Simulation summary

ωB97M-V/SMD//B3LYP-D4 with no outer waters gives [Mn(HPO₄)(H₂O)₅] dissolved in water (octahedral, sextet, ligand bound by 1 phosphoryl O, protonated at phosphoryl O; ligand, in any protonation state: phosphate) a Wiberg bond order from Mn to the ligand's phosphoryl O of 0.23, a lowest Wiberg bond order from Mn to water of 0.14 and a highest Wiberg bond order from Mn to water of 0.15.